Compound & Case & Method & Remark & Quadrupole coupling C_Q of ¹¹⁵In [MHz] & Field-gradient asymmetry η \\
\hline
low-density amorphous structure of InGaZnO$_{4}$ at 5.24 grams per cubic centimetre & In atom (bonded to 4 O; to 5 O without the defect; 2.58 Å from the defect) at an O vacancy (charge +2; the missing O was bonded to 1 In, 1 Ga and 1 Zn; nearest metals In at 2.6 Å, Zn at 2.9 Å and Zn at 3.4 Å) & DFT-r2SCAN & such values missed their lab check, which had only other elements; a learned potential made the glass; includes a lasting rearrangement of the glass & 384 & 0.64 \\